DFT results

- gaseous CoI(CO), name: carbonyliodocobalt: binary-encounter-Bethe (BEB) theory on Hartree-Fock orbitals with an ωB97M-V threshold (remark: not checked against measurements; its ionization threshold is unsure; Hartree-Fock's electronic state may differ from DFT's) peak total electron-impact ionization cross section 10.3 Å², electron energy at the peak of the ionization cross section 70 eV